We ran r2SCAN+rVV10 on single Au atom on freestanding pristine monolayer ZrS2 in the 1T phase (at its most stable site) (remark: the spin state depends on the k-mesh) and found that its local magnetic moment on the Au atom from Hirshfeld partitioning is 0.02 μ_B and its spin moment of the whole cell (N↑ − N↓) is 1 μ_B.